Formula	Case	Method	Remark	top-interface n-type SBH change from its stoichiometric value [eV]
a shorted capacitor of polar (Pca21) Hf0.5Zr0.5O2 (001) between W(110) electrodes	8 cation planes thick, ordered alloy, bcc W strained to fit the film, abrupt single-domain model, polarization counted from cubic fluorite, with 1/2 O removed and 1/2 F added for each outermost cation at its top interface, polarized away from the top interface	TASK on r²SCAN+rVV10 geometries	not checked against measurements	-0.26
short-circuited Ru(0001)/Pca2_1-Hf$_{0.5}$Zr$_{0.5}$O$_2$(111)/Ru(0001) heterostructure	6 cation planes thick, ordered alloy, hcp Ru strained to fit the film, abrupt single-domain model, polarization counted from cubic fluorite, with Y in place of all the outermost cations and 1/2 O removed for each outermost cation at its top interface, polarized toward the top interface	r²SCAN+rVV10	not checked against measurements	0.03